r²SCAN run on SrGaSi in P-6m2 finished: width of the energy window where the principal components of Re ε differ in sign = 0.15 eV, CIELAB chroma = 12, perceptual lightness L* = 67, color coordinate a* = -5, b* (yellowness/blueness) = -10, minimum plasma energy over polarizations = 3.02 eV
r²SCAN run on Ca1 S2 Sn1 in R-3m, #166 finished: cell volume per atom = 24 Å³/atom